DFT results

gas-phase fragmentation of the SiF₃(OCH₂CF₃)⁻ anion to SiF₂(OCH₂CF₃)⁻ and atomic fluorine; ωB97M-V//ωB97X-D3(BJ) (remark: not checked against measurements; the ion is at best metastable); energy change on dissociation at 0 K 4.10 eV
low-density a-InGaZnO₄ (ρ = 5.53 g/cm³), O atom (of a hydroxyl; neighbours In at 2.09 Å (which has 5 O), In at 2.14 Å (6 O), In at 2.52 Å (7 O); H at 0.996 Å; 1.0 Å from the defect) at interstitial H (charge +1; as a hydroxyl; nearest metals Zn at 2.5 Å, In at 2.6 Å, In at 2.6 Å, In at 2.7 Å and Ga at 2.9 Å); HSE06 on r2SCAN geometries (remark: such values missed their lab check; a learned potential made the glass); electric quadrupole coupling constant C_Q of the O-17 nucleus -4.09 MHz; quadrupole asymmetry parameter η 0.89
amorphous mixed oxide of indium, gallium and zinc in the atomic proportions 3:2:1, O atom (bonded to 2 In and 1 Ga; 3.06 Å from the defect) at an O vacancy holding one H (charge -1; as H on metal; the missing O was bonded to 2 In and 2 Ga; nearest metals Ga at 2.0 Å, In at 2.1 Å, In at 2.2 Å, Ga at 2.2 Å and In at 3.5 Å); DFT (r2SCAN) (remark: such values missed their lab check; a learned potential made the glass; metals trap two of the electrons, and in HSE06 such forms are almost never as stable as charge +1); electric quadrupole coupling constant C_Q of the O-17 nucleus 5.56 MHz; quadrupole asymmetry parameter η 0.19
the reaction Ir(C2H4)2(acac)* + O* → Ir(CH3C(O)CC(CH3)O)(C2H4)2* + OH* on Ir(111), acac: acetylacetonate; rev-vdW-DF2 (remark: this method missed its lab check; the barrier may be too low, as DFT didn't follow the whole path); energy barrier measured from the isolated adsorbed reactants 1.45 eV
atomic F adlayer on Al-terminated Al₃Ta(110), supercell area of 1.4 nm²; optB88-vdW//rev-vdW-DF2 (remark: not checked against measurements; the surface itself rearranges; lies above a mixture of thinner and denser layers in rev-vdW-DF2; may be far too high, as forms that rebuild the surface were set aside); average formation energy per adsorbed species at 12.9 per square nanometre, relative to F₂ in the gas phase -4.43 eV
rearranged a-Si₃N₄ slab with NH₂ and NH species, one impact of a neutral 25 eV Ar atom, incident along the normal, on a line that passes 1.12 Å from N 4.2 Å below the top and 0.41 Å from Si 5.2 Å below the top, slab at 0 K; r2SCAN molecular dynamics (remark: the total energy wasn't well conserved; one trajectory, not a mean; a learned potential made the glass); final Ek(remaining atoms) at t = 301 fs 4.57 eV; end-of-run PE gain (after 301 fs) 5.32 eV; energy transferred to the surrounding solid, modelled by damping, over the full 301 fs trajectory 12.39 eV
gas-phase reaction Al(SiH3)Cl2 → AlCl2 + SiH3; a collision-limit estimate on ωB97M(2)//PBE0-D3(BJ) (remark: not checked against measurements); upper bound on log10(k∞/s⁻¹) at 200 °C -14.1; upper bound on log10(k∞/s⁻¹) at 300 °C -8.4; upper bound on log10(k∞/s⁻¹) at 400 °C -4.5
half-OH, half-H terminated Si(100)-(2×1) surface (one of each per dimer, every OH on the same side of the row), etch step (*Si)2(*SiH)Si(OH) + H2O(g) → (*Si)(*SiH)Si(OH)2 + *SiH (H2O breaking the Si-Si back bond), 1.18 nm² supercell; r2SCAN+rVV10 (remark: not checked against measurements); binding energy of the reactant on the surface before reaction (negative if bound) -0.70 eV; energy change from the separated reactants to the product -0.61 eV
titanium monosilicide (space group Pnma), vacant silicon site; DFT (r2SCAN) (remark: this method missed its lab check on diffusion in compounds; uses lower magnetic states in which it wasn't relaxed); defect formation energy (effective), E_f^eff, for the on-stoichiometry crystal at 300 °C 2.31 eV
reaction Al(CH3)* → Al* + CH3* on Al/Ni-terminated NiAl(110) precovered with 12.8 Al per nm², supercell area of 0.94 nm²; r2SCAN+rVV10//rev-vdW-DF2 (remark: the same calculation in rev-vdW-DF2 missed its lab check on clean surfaces' barriers; the surface itself rearranges); reverse Ea relative to isolated adsorbed products 0.28 eV
an adlayer of Al(CH3) on Co(0001), 0.85 nm² cell; r2SCAN+rVV10//rev-vdW-DF2 (remark: not checked against measurements; its magnetic state may differ from rev-vdW-DF2's); mean energy of formation per adsorbate from Al(s), CH₄(g) and H₂(g) at 4.7 per nm² -0.61 eV; mean energy of formation per adsorbate from Al(s), CH₄(g) and H₂(g) at 5.9 per nm² -0.59 eV; mean energy of formation per adsorbate from Al(s), CH₄(g) and H₂(g) at 7.1 per nm² -0.60 eV; mean energy of formation per adsorbate from Al(s), CH₄(g) and H₂(g) at 8.2 per nm² -0.57 eV; mean energy of formation per adsorbate from Al(s), CH₄(g) and H₂(g) at 9.4 per nm² -0.38 eV; mean energy of formation per adsorbate from Al(s), CH₄(g) and H₂(g) at 10.6 per nm² -0.27 eV
ZrO₂ + 3.12 at.% Ni (cation basis), orthorhombic Pbca, antipolar, with 1.56% of O sites empty to balance the dopant charge, fully relaxed, single Zr₃₁NiO₆₃ SQS; DFT-LDA (remark: not checked against measurements); computed Eg (counting any defect levels) 0.8 eV
gas-phase reaction e + MgHCl → MgH + Cl⁺ + 2e; CCSD(T)//ωB97X-D3(BJ) (remark: not checked against measurements); Eth (thermochemical, 0 K) 17.79 eV
aluminum nitride, arsenic atom occupying an aluminum lattice site, charge -3, spin 1/2, about C1 symmetry, nucleus: As with 1 N at 2.01 Å and 2 Al at 2.52 to 2.58 Å, part of the defect and with the most spin; DD-PBE0 on HSE06 geometries (remark: this charge is never the stable one; the isotropic part lacks core polarization); isotropic hyperfine coupling to arsenic-75 87.9 MHz; axial component T of the As-75 hyperfine tensor (A∥ = a_iso + 2T) 189 MHz
wurtzite-type Zn₀.₆₇Mg₀.₃₃O containing In at 8.33% of cation sites and charge-balancing cation vacancies at 4.17% of cation sites, unstressed single-domain crystal, disorder represented by a single Zn₂₆Mg₁₆In₄O₄₈ quasirandom cell; DFT (PBEsol) (remark: not checked against measurements); elastic modulus C11 180 GPa; elastic modulus C12 112 GPa; elastic modulus C13 91 GPa; elastic modulus C33 103 GPa; elastic modulus C44 42 GPa
heavily antimony-doped 3C-SiC (F-43m) with 1.56% silicon-site substitution (7.6×10²⁰ cm⁻³), periodic dopants in charge state q = 0, undoped lattice parameters from r2SCAN, w/o SOC; HSE06 on r2SCAN geometries (remark: not checked against measurements); number of free electrons donated by each dopant atom 1; computed host bandgap before doping 2.223 eV
Cu self-diffusion along the coincidence interface of Cu(111) with C-terminated 3C-SiC(-1-1-1), near-coincidence 13:9 cell, rotated through 13.9°, SiC layer under -1.4% and -1.4% in-plane strain; RPBE (remark: the same calculation in r2SCAN missed its lab check; an idealized interface); vacancy formation energy Ev^f (Cu) 0.44 eV; copper self-interstitial formation energy 2.25 eV
TS1 (Ga(OH)₂(H₂O)-OGa(OH)₂(H₂O) + HF, Ga–O cleavage, Ga₂O₃ cluster model, aq.), 3 further explicit waters, etchant at 1 mol/L, a path on which the metal first binds the new group; at this point: Ga-F forms; ωB97M-V/SMD//B3LYP-D4; Wiberg bond order (WBO) of the gallium–oxygen bond to the leaving group 0.49; IAO charge on the central Ga atom 1.39 e; IAO partial charge of the leaving oxygen atom -0.84 e; Wiberg bond index (WBI) for the incipient Ga–F bond 0.12
gaseous AlMe(NMe2)⁺, singlet, cation of: (dimethylamido)(methyl)aluminium; ωB97X-D3(BJ); zero-point energy 3.242 eV
Al₂Ru₃B₂ (space group Cmmm), r²SCAN meta-GGA geometry, axes labelled b, a, c from longest to shortest; LAK; G/A (ballistic) across (111) 0.549 ×10¹⁵ S/m²
polar dissociation of an isolated GeCl₃Br molecule to GeCl₂Br⁺ and Cl⁻ by electron impact; B2GP-PLYP-D3(BJ)//ωB97X-D3(BJ) (remark: not checked against measurements); Eth (thermochemical, 0 K) 8.52 eV
Mo(NH₂)F₃* dissociation to Mo(NH₂)F₂* and F* on the Mo/N termination of β-Mo₂N(001); harmonic transition-state theory on r2SCAN+rVV10//rev-vdW-DF2 (remark: the same calculation in rev-vdW-DF2 missed its lab check on barriers; an earlier saddle may be higher); log₁₀(k_−1/s⁻¹), reverse step, per site with θ = 1 for each reacting adsorbate, T = 300 °C 8.1
bare TiN(100) slab, MoO2Cl2 adsorbed on a full inhibitor layer of pivalic acid (bound by tBuCOOH → C5H9O2* + ½ H2; 3.9 per nm²), less one molecule per cell,, surface cell area 1.78 nm²; transition-state theory on r2SCAN+rVV10 (remark: not checked against measurements; it binds more strongly between the inhibitors; the adsorbed precursor is ionized, so this holds only at about one per cell; with estimated vibrations); activation energy for molecular desorption from the Arrhenius equation at 400 °C 0.66 eV; log10 of the prefactor of molecular desorption in s⁻¹ at 400 °C 16.4; log10 of the molecular desorption rate constant in s⁻¹ at 250 °C 10.0; log10 of the molecular desorption rate constant in s⁻¹ at 400 °C 11.5; log10 of the molecular desorption rate constant in s⁻¹ at 550 °C 12.4
N on O's site in amorphous In-Ga-Zn oxide (In:Ga:Zn = 4:2:3); HISS (remark: a learned potential made the glass; not checked against measurements, and a related check on crystals missed); standard deviation of the (+1/-1) charge transition level over sites 0.20 eV; SD over sites of the (+1/-1) CTL above the VBM 0.21 eV